Calculated properties

With HISS, we obtain for the N_O defect in amorphous InGaZnO₄ with a low mass density of 4.75 g cm⁻³ (parent site O, CN = 3: Ga (1.83 Å), Zn (2.00 Å), In (2.06 Å)) (remark: a learned potential made the glass; not checked against measurements, and a related check on crystals missed; a single hole may be bound too weakly; one site in one model) an effective correlation energy U of 1.28 eV.